Simulation summary

tetragonal NiPaRh₂ (P4/mmm, tetragonal) by r2SCAN → electrons per atom (filled shells, Rh 4d) 8.2, band centre from the Fermi level (filled shells, Rh 4d) -2.88 eV
triclinic AuPSe₄ (P1̄, triclinic) by r²SCAN+rVV10 → calculated least direct gap 1.28 eV, calculated band gap with spin-orbit coupling 1.04 eV
triclinic C₂₀H₁₅OPS₂ (P1̄, triclinic) by r²SCAN + SOC → r2SCAN gap with the coupling 2.33 eV
CuMn2O6 (P-31m) by HSE06 → calculated least direct gap 1.34 eV
triclinic C₄H₁₂N₂O₈P₂Zn₂ (P1̄, triclinic) by r²SCAN + SOC → valence spin splitting 0.00 meV, valence spin splitting coefficient α 0.00 eV Å, conduction spin splitting 0.00 meV, conduction spin splitting coefficient α 0.00 eV Å
monoclinic C₆TaZr₅ (C2/m, monoclinic) by r2SCAN → electrons per atom (filled shells, Zr 4d) 2.8, electrons per atom (filled shells, Ta 5d) 3.5, electrons per atom (filled shells, C 2p) 3.3, band centre from the Fermi level (filled shells, C 2p) -3.18 eV
K2MgB4N4H20 (I41/a) by r2SCAN → nearest neighbours (N–H) 1.02 Å, nearest neighbours (B–H) 1.23 Å, nearest neighbours (Mg–N) 2.08 Å, nearest neighbours (K–H) 2.55 Å
monoclinic I₂O₁₈S₅ (C2/c, monoclinic) by r²SCAN+rVV10 → field gradient Vzz (I) -211 ×10²¹ V/m², field gradient's asymmetry (I) 0.13, quadrupole coupling size (I) 3512 MHz, highest NQR line (I) 1050 MHz
tetragonal AlSn₄Sr₂Zn₃ (P4̄m2, tetragonal) by r2SCAN → states at the Fermi level per eV per atom of its element (Sr 4d) 0.14, states at the Fermi level per eV per atom of its element (Zn 3d) 0.006, states at the Fermi level per eV per atom of its element (Al 3p) 0.14, states at the Fermi level per eV per atom of its element (Sn 5s) 0.047, states at the Fermi level per eV per atom of its element (Sn 5p) 0.20
monoclinic Au₈CaGa₂ (C2/m, monoclinic) by r2SCAN → nearest neighbours (Au–Ga) 2.61 Å, nearest neighbours (Ca–Au) 3.01 Å
Fe3TiSb2(PO4)6 (P1) by r²SCAN+U → mean Bader basin volume (Fe) 8.5 Å³, mean Bader basin volume (Ti) 6.7 Å³, mean Bader basin volume (Sb) 20.0 Å³, mean Bader basin volume (P) 2.9 Å³, mean Bader basin volume (O) 15.8 Å³
Cs2KYbBr6 (Fm-3m) by r²SCAN+rVV10 → mean Bader basin volume (Cs) 44.0 Å³, mean Bader basin volume (K) 19.1 Å³, mean Bader basin volume (Yb) 14.2 Å³, mean Bader basin volume (Br) 43.6 Å³
tetragonal CoTi₄ (I4/m, tetragonal) by r2SCAN → site moments (Ti) 0.18 μB, site moments (Co) -1.23 μB
KTl2AsBr6 (R-3) by r²SCAN+rVV10 → electron mass (in the ab plane) 1.3 m_e, electron mass (along c) 0.83 m_e
BaEu2NiO5 (Immm) by HSE06 → sizes of the largest moments within atomic spheres (Eu) 5.91 μB, sizes of the largest moments within atomic spheres (Ni) 1.65 μB
hexagonal IrPuSn (P6̄2m, hexagonal) by r2SCAN → mean Bader charge (Pu) 1.36 e, mean Bader charge (Ir) -1.55 e, mean Bader charge (Sn) 0.19 e
hexagonal CuLaSn (P6₃/mmc, hexagonal) by r2SCAN → formation energy -0.67 eV/atom
orthorhombic P₄SeY₅ (Immm, orthorhombic) by r2SCAN → absorption of a small sphere in water (400 to 700 nm) 9.7 μm²/μm³, absorption of a small sphere in water (700 to 1350 nm) 11 μm²/μm³
FeH2P3O10 (P21/c) by r²SCAN+U → volume 11.7 Å³/atom
monoclinic NpO₆Ra₂Sr (P2₁/c, monoclinic) by r2SCAN → electron density of states mass 20 m_e, effective density of conduction states at 300 K 2.2e+21 per cm³, distance to the next conduction band of its spin 0.00 eV, hole density of states mass 33 m_e, effective density of valence states at 300 K 4.8e+21 per cm³, distance to the next valence band of its spin 0.00 eV
orthorhombic C₁₃H₁₂S₂ (P2₁2₁2, orthorhombic) by r²SCAN+rVV10 → formation energy 0.01 eV/atom
triclinic LiMnO₁₂P₄ (P1, triclinic) by r²SCAN+U → energy above hull 22 meV/atom, density 2.66 g/cm³
monoclinic Al₂Ge₂PSr₂ (C2/m, monoclinic) by r2SCAN → mean interband ε2 from 800 to 2500 nm 8.0
monoclinic Cl₅KMgMn (C2/c, monoclinic) by r²SCAN+U+rVV10 → electron mass (along c) 2.5 m_e, electron mass (along b) 4.2 m_e, electron mass (normal to the bc plane) 6.6 m_e
rhombohedral Cl₁₈Ta₆Y (R3̄, rhombohedral) by r²SCAN+rVV10 → mean Bader basin volume (Y) 14.0 Å³, mean Bader basin volume (Ta) 13.6 Å³, mean Bader basin volume (Cl) 27.3 Å³
AgIn2PSe2 (I-4m2) by r²SCAN+rVV10 shifted to the HSE06 gap → refractive index at 589 nm (across c) 2.96, refractive index at 589 nm (along c) 3.13
YSc2 (C2/m) by r2SCAN → volume 27.7 Å³/atom
hexagonal AlC₃Ti₄ (P6₃/mmc, hexagonal) by r2SCAN (remark: metallic, and in good metals electrons carry most of the heat) → electronic thermal conductivity by Wiedemann Franz at 300 K (PBEsol) 44 W/(m K), bulk over shear modulus 1.23, longitudinal sound speed 9.34 km/s, transverse sound speed 5.84 km/s, mean sound speed 6.43 km/s, Debye temperature 835 K, minimum lattice thermal conductivity 2.2 W/(m K)
orthorhombic Ga₃La₂Pd₄ (Cmce, orthorhombic) by r2SCAN → colour CIELAB (L*) 76, colour CIELAB (a*) 2, colour CIELAB (b*) 4, colour CIELAB (C*) 4
WPd6Cu (P4/mmm) by r2SCAN → states at the Fermi level 0.45 per eV per atom
rhombohedral I₈K₃Mn₂ (R3̄m, rhombohedral) by r²SCAN+U+rVV10 → spin polarisation of current 100 %
LaRhS3 (Pnma) by r2SCAN → formation energy -1.56 eV/atom